HSE06-D3(BJ)//r2SCAN+rVV10 run on AlF₃/α-AlF₃(011̄2) with one AlF₃ unit added, reaction Al(CH3COO)2* + F* → AlF(CH3COO)2(g) at the added Al atom (originally bonded to 5 F), 1.92 nm² surface cell (remark: not checked against measurements) finished: etch product desorption energy = 4.13 eV
RPBE//r2SCAN+rVV10 run on fluorinated rutile SnO₂(110) (9.3 F/nm²), reaction Sn(OCH3)4* → Sn vacancy + Sn(OCH3)4(g) at a top Sn atom (originally bonded to 5 O and 1 F), 1.29 nm² surface cell (remark: not checked against measurements; a state may be metastable; sensitive to the slab's thickness) finished: etch product desorption energy = 0.56 eV
r2SCAN+rVV10 run on SrF2(111), reaction Sr(NMe2)* + F* → Sr vacancy + SrF(NMe2)(g) at a top Sr atom (originally bonded to 7 F), 1.29 nm² cell (remark: not checked against measurements) finished: etch product desorption energy = 6.26 eV
ωB97M-V//r2SCAN+rVV10 run on fluorinated monoclinic HfO2(-111), with 18.3 F per nm², reaction Hf(hfac)4* → Hf vacancy + Hf(hfac)4(g) at a top Hf atom (originally bonded to 6 F; already out on the surface, 6.3 Å from its lattice site), in a rebuilt form of the surface, 1.31 nm² cell (remark: not checked against measurements; crowded by its periodic images; the surface has many rebuilt forms, and lower ones may exist; the surface is metastable, as it has a lower form) finished: etch product desorption energy = 2.77 eV
RPBE//r2SCAN+rVV10 run on β-ZrF4(100) with one added ZrF4 unit, reaction Zr(CO)* + 4 F* → ZrF4(CO)(g) at the added Zr atom (originally bonded to 6 F), 1.54 nm² cell (remark: not checked against measurements) finished: etch product desorption energy = -0.18 eV
ωB97M-V//r2SCAN+rVV10 run on (110) surface of MgF₂, reaction Mg(dmae)2* → Mg vacancy + Mg(dmae)2(g) (dmae = 2-dimethylaminoethoxide) at a top Mg atom (originally bonded to 5 F), 1.58 nm² surface cell (remark: not checked against measurements; a state may be metastable) finished: etch product desorption energy = 6.37 eV
r2SCAN+rVV10 run on chlorinated (1̄11)-oriented slab of monoclinic HfO₂ with 9.2 × 10¹⁴ chlorine atoms per cm², reaction Hf(NH2)* + 3 Cl* → Hf vacancy + HfCl3(NH2)(g) at a top Hf atom (originally bonded to 4 O and 3 Cl), 1.31 nm² surface cell (remark: not checked against measurements; a state may be metastable; includes the strain of a crowded layer; may include a rearrangement of the surface) finished: etch product desorption energy = 2.34 eV
r2SCAN+rVV10 run on MgCl2(10-14), reaction Mg(CH3COO)2* → Mg vacancy + Mg(CH3COO)2(g) at a top Mg atom (originally bonded to 5 Cl), 1.56 nm² cell (remark: not checked against measurements) finished: etch product desorption energy = 3.30 eV
rev-vdW-DF2//r2SCAN+rVV10 run on (100) face of ZnCl₂ in the δ phase, reaction Zn(tfac)* + Cl* → Zn vacancy + ZnCl(tfac)(g) (tfac = trifluoroacetylacetonate) at a top Zn atom (originally bonded to 4 Cl), 1.82 nm² surface cell (remark: not checked against measurements) finished: etch product desorption energy = 1.94 eV
RPBE//r2SCAN+rVV10 run on (001) surface of CuCl₂, reaction Cu(acnac)* + Cl* → Cu vacancy + CuCl(acnac)(g) (acnac = 4-iminopent-2-en-2-olate) at a top Cu atom (originally bonded to 4 Cl), 1.67 nm² surface cell (remark: not checked against measurements; a lower magnetic state may exist; its electronic state is in doubt) finished: etch product desorption energy = 0.04 eV
HSE06-D3(BJ)//r2SCAN+rVV10 run on (101̄4) surface of NiCl₂ with one extra NiCl₂ unit, reaction Ni(NMe3)2* + 2 Cl* → NiCl2(NMe3)2(g) at the added Ni atom (originally bonded to 4 Cl), 1.44 nm² surface cell (remark: not checked against measurements) finished: etch product desorption energy = 1.57 eV
HSE06-D3(BJ)//r2SCAN+rVV10 run on FeCl2(10-14), reaction Fe(CH3CN)2* + 2 Cl* → Fe vacancy + FeCl2(CH3CN)2(g) at a top Fe atom (originally bonded to 5 Cl), 1.50 nm² cell (remark: not checked against measurements; includes a rearrangement of the surface; the vacancy's form may be peculiar to r2SCAN+rVV10) finished: etch product desorption energy = 2.98 eV